First-principles data

Within DFT (r2SCAN), titanium at the (11-23)[1-100] symmetric tilt grain boundary in hcp ruthenium (segregation site: most compressed Ru, boundary area per solute atom = 0.83 nm²) (remark: this method missed its lab check) is found to have a solute binding energy relative to a substitutional site in bulk Ru, negative if bound of -0.09 eV.